TiNb3CN3 [P4/mmm] (-2% biaxial strain in the (001) plane) was studied in PET-OMat-S (machine-learned potential), where its energy relative to the unstrained structure equals 19.10 meV per atom and its average in-plane stress (σ$_{xx}$ + σ$_{yy}$)/2 (tensile > 0) equals -14.90 GPa.
triclinic Ta$_2$NbWSe$_8$ [P-1] was studied in DFT (PBEsol), where its cell volume per atom equals 20.7 Å³ per atom.
Within DFT (r2SCAN), NaCl-type MgSe (remark: without LO-TO splitting) is found to have a maximum zone-center phonon frequency (no LO-TO splitting) of 183 cm^-1.
monoclinic TaNbV$_2$O$_{10}$ [Pm] (-1.2% biaxial strain parallel to (100)) was studied in PET-OMAD-S (machine-learned potential), where its cell volume per atom equals 12.8 Å³ per atom.
monoclinic MnPbSnO$_5$ [C2/m] was studied in PBE+U, where its magnetic moment equals 0.38 μ_B/atom.
A 2D slab of PbSn$_3$O$_4$ was studied in r2SCAN+D3(BJ) (remark: doubtful), where its ionization potential (IP) equals 5.66 eV.
Within GFN1-xTB (tight binding), rock-salt InN [Fm-3m] is found to have a polycrystalline longitudinal sound velocity of 5.432 km/s, a polycrystalline transverse sound velocity of 3.105 km/s and a θ$_D$ from the mean sound velocity of 422.7 K. In experiments on InN (wurtzite, P63mc), the Debye temperature is 660 K (calorimetric, calorimetry).
hexagonal close-packed Ir (at 10 gigapascals) was studied in DFT (LDA), where its density of states within about 0.2 eV of the Fermi energy equals 1.085 states/eV per atom.